Calculated properties

crystal	case	theory	remark	BDE at 0 K [eV]
splitting of a free C6F6 molecule into neutral C6F5 and F fragments	parent molecule: hexafluorobenzene	r²SCAN-D4//ωB97X-D3(BJ)	not checked against measurements	5.10
gas-phase dissociation La(vinyl)Cl2 → La(vinyl)Cl + Cl	-	CCSD(T)//ωB97X-D3(BJ)	not checked against measurements	5.30